DFT results

Task: estimate the r2SCAN on HSE06 geometries result for the Ir interstitial in 4H-SiC (4H polytype, charge +2, spin 1/2, about Cs symmetry, nucleus: C with 4 Si at 1.86 to 2.04 Å and 1 Ir at 2.22 Å, 2.22 Å from the atom with the most spin) (remark: this charge is never the stable one; sensitive to the k-mesh; in a test radical the isotropic part was over 25% off the all-electron value).
Answer: ¹³C Fermi contact term a 37.4 MHz and dipolar part of the ¹³C hyperfine interaction, (A∥ − A_iso)/2 5.90 MHz